Computed values

With PBE, we obtain for Si2SnGe (P31m) (remark: doubtful: it includes the strain energy of another functional's geometry) an energy of mixing from SiGe and SiSn in the P-6m2 structure of 11.06 meV/atom.